First-principles data

| Formula | System | Functional | Remark | Electromechanical coupling kt² [%] |
|---|---|---|---|---|
| wurtzite Al0.75Sc0.25N with La on 4.17% of the cation sites | stress-free, one quasi-random Al34Sc12La2N48 cell | r2SCAN+rVV10 | this method missed its lab check | 12.7 |
| Sr-Ti co-doped wurtzite GaN with 4.17% Sr and 4.17% Ti on the cation sites | stress-free, Ga44Sr2Ti2N48 SQS supercell, one configuration | r2SCAN+rVV10 | not checked against measurements | 1.9 |
| oxygen-doped wurtzite Al0.67Sc0.33N (12.5% of the anion sites) with 4.17% compensating cation vacancies | stress-free, Al30Sc16N42O6 SQS supercell, one configuration | DFT-PBEsol | the same calculation in r2SCAN+rVV10 missed its lab check | 24.5 |
| Ca-Zr co-doped wurtzite Al0.75Sc0.25N with 2.08% Ca and 2.08% Zr on the cation sites | stress-free, Al34Sc12ZrCaN48 SQS supercell, one configuration | DFT (LDA) | the same calculation in r2SCAN+rVV10 missed its lab check | 19.2 |
| anion-substituted WZ Al0.75Sc0.25N ([As] = 2.08% of anions) | stress-free, Al36Sc12N47As SQS supercell, one configuration | r2SCAN+rVV10 | this method missed its lab check | 14.4 |
| Al0.75Sc0.25N (wurtzite), Y content 16.7% of cation sites | (0001) film, +1% biaxial strain, one Al28Sc12Y8N48 SQS | r2SCAN+rVV10 | this method missed its lab check | 24.5 |
| wurtzite ZnO with Mg on 50% of the cation sites, with the dopants filling whole columns along c | stress-free, Zn24Mg24O48 cell | DFT-HSE06 | not checked against measurements | 13.2 |
| wurtzite AlN with In on 33.3% of the cation sites | (0001) film at -3% biaxial strain, one quasi-random Al32In16N48 cell | DFT-r2SCAN | the same calculation in r2SCAN+rVV10 missed its lab check | 1.8 |
| Li-Ta co-doped wurtzite AlN with 8.33% Li and 8.33% Ta on the cation sites | stress-free, Al40Li4Ta4N48 SQS supercell, one configuration | DFT (LDA) | the same calculation in r2SCAN+rVV10 missed its lab check | 18.8 |
| Al0.75Sc0.25N (wurtzite), La content 8.33% of cation sites | stress-free, Al32Sc12La4N48 SQS supercell, one configuration | r2SCAN+rVV10 | this method missed its lab check | 14.4 |
| GaN (wurtzite), Gd content 16.7% of cation sites | (0001) film, +3% biaxial strain, one Ga40Gd8N48 SQS | DFT-PBEsol | not checked against measurements | 9.3 |
| AlN (wurtzite), In content 50% of cation sites | stress-free, Al24In24N48 SQS supercell, one configuration | DFT-PBEsol | the same calculation in r2SCAN+rVV10 missed its lab check | 5.1 |